Calculated properties

GGA-PBEsol gives Pca2₁ ZrO2 with 6.25% La on cation sites, compensated by vacancies on 1.56% of O sites (film orientation (111), biaxial strain +2%, one Zr30La2O63 SQS, switching path: uniform, via tetragonal) (remark: the same calculation in r2SCAN+rVV10 missed its lab check; the tetragonal structure is distorted; real films switch at far lower fields) an ideal coercive field from the steepest point of the switching energy profile, forward of 14.8 MV/cm and an intrinsic coercive field for backward switching, from the steepest slope of the energy path of 4.4 MV/cm. r²SCAN predicts that ZrO2 in the polar orthorhombic Pca2_1 structure with Sc replacing 6.25% of the cations and O vacancies on 1.56% (compensating) and 3.12% (uncompensated) of the O sites (zero stress, one Zr30Sc2O61 SQS supercell, coherent switching, oxygen moving across the cation planes, Pbcm pathway) (remark: the same calculation in r2SCAN+rVV10 missed its lab check; real films switch at far lower fields) has an ideal coercive field from the steepest point of the switching energy profile, forward of 14.3 MV/cm and an intrinsic coercive field for backward switching, from the steepest slope of the energy path of 13.8 MV/cm. GGA-PBEsol gives substoichiometric polar Pca2_1 ZrO2 with uncompensated oxygen vacancies occupying 1.56% of the O sublattice ((001) film at +2% biaxial strain (Zr32O63 cell), homogeneous reversal with exchange of polar and spacer layer roles) (remark: the same calculation in r2SCAN+rVV10 missed its lab check; real films switch at far lower fields) an ideal coercive field from the steepest point of the switching energy profile, forward of 26.7 MV/cm and an intrinsic coercive field for backward switching, from the steepest slope of the energy path of 23.1 MV/cm. r²SCAN+rVV10 gives Si/C co-substituted wurtzite Al0.67Sc0.33N (2.08% of cation sites Si, 2.08% of anion sites C) (zero stress, one Al31Sc16SiCN47 SQS supercell, coherent switching path through the planar layered-hexagonal structure) (remark: this method missed its lab check; real films switch at far lower fields) an ideal coercive field from the steepest point of the switching energy profile, forward of 13.1 MV/cm and an intrinsic coercive field for backward switching, from the steepest slope of the energy path of 13.6 MV/cm. r²SCAN predicts that Pca2₁ HfO2 with 6.25% Gd on cation sites, compensated by vacancies on 1.56% of O sites (biaxially strained (+1%) (111) film, single Hf30Gd2O63 SQS, coherent polarization reversal, O-crossing path through Pbcm (cation planes traversed)) (remark: the same calculation in r2SCAN+rVV10 missed its lab check; real films switch at far lower fields) has an ideal coercive field from the steepest point of the switching energy profile, forward of 19.8 MV/cm and an intrinsic coercive field for backward switching, from the steepest slope of the energy path of 19.2 MV/cm. GGA-PBEsol gives (Mg, Si)-codoped w-AlN with Mg on 16.7% and Si on 16.7% of cation sites ((0001) thin film, in-plane biaxial strain +3%, one Al32Mg8Si8N48 quasirandom supercell, homogeneous ferroelectric switching along the path through the planar h-BN-like configuration) (remark: the same calculation in r2SCAN+rVV10 missed its lab check; real films switch at far lower fields) an ideal coercive field from the steepest point of the switching energy profile, forward of 22.6 MV/cm and an intrinsic coercive field for backward switching, from the steepest slope of the energy path of 22.7 MV/cm. DFT-LDA gives wurtzite ZnS doped with 4.17% Ca on the cation sites (zero stress, one Zn46Ca2S48 SQS supercell, coherent switching path through the planar layered-hexagonal structure) (remark: the same calculation in r2SCAN+rVV10 missed its lab check; real films switch at far lower fields) an ideal coercive field from the steepest point of the switching energy profile, forward of 36.8 MV/cm and an intrinsic coercive field for backward switching, from the steepest slope of the energy path of 36.4 MV/cm. r²SCAN+rVV10 predicts that (Ca, Hf)-codoped w-AlN with Ca on 8.33% and Hf on 8.33% of cation sites ((0001) thin film, in-plane biaxial strain +1%, one Al40Ca4Hf4N48 quasirandom supercell, homogeneous ferroelectric switching along the path through the planar h-BN-like configuration) (remark: this method missed its lab check; real films switch at far lower fields) has an ideal coercive field from the steepest point of the switching energy profile, forward of 27.6 MV/cm and an intrinsic coercive field for backward switching, from the steepest slope of the energy path of 26.2 MV/cm.